First-principles data

Compound	Case	Functional	Remark	Thermochemical threshold energy at 0 K [eV]
reaction MgCl(NH2)(g) + e⁻ → MgCl(g) + NH2⁺(g) + 2e⁻	-	ωB97M-V//ωB97X-D3(BJ)	not checked against measurements	14.72
gas-phase dissociative electron attachment e⁻ + SiF(OMe)2 → Si(OMe)2 + F⁻	-	PBE0-D3(BJ)//ωB97X-D3(BJ)	not checked against measurements	1.31
gas-phase dissociative ionization e⁻ + CH3CO → CH2=C=O + H⁺ + 2 e⁻	parent molecule: acetyl radical	r²SCAN-D4//ωB97X-D3(BJ)	not checked against measurements	15.39
the gas-phase dissociative electron attachment e⁻ + PtOF → PtF⁻ + O	-	PBE0-D3(BJ)//ωB97X-D3(BJ)	not checked against measurements; a ground state's spin is unsure	2.16
reaction MgHCl(g) + e⁻ → MgCl⁻(g) + H(g)	-	ωB97M-V//ωB97X-D3(BJ)	not checked against measurements	1.42
dissociative electron ionisation of an isolated N2O molecule into N2⁺, atomic oxygen and 2 outgoing electrons	parent molecule: nitrous oxide	PBE0-D3(BJ)//ωB97X-D3(BJ)	-	17.76
gas-phase dissociative ionization e⁻ + SbMe2 → SbMe⁺ + CH3 + 2 e⁻	-	CCSD(T)//ωB97X-D3(BJ)	not checked against measurements	10.16
dissociative electron ionisation of an isolated SnF2Br2 molecule into SnF2Br⁺, atomic bromine and 2 outgoing electrons	-	r²SCAN-D4//ωB97X-D3(BJ)	not checked against measurements	12.35